PBE0-D3(BJ)//ωB97X-D3(BJ) predicts that the gas-phase TaBr₅···Al(C₂H₅)₃ adduct formed prior to ligand exchange to Ta(C₂H₅)Br₄ and Al(C₂H₅)₂Br (in the singlet electronic state) (remark: not checked against measurements) has an enthalpy at 298 K relative to the separated reactants of -46.9 kJ/mol.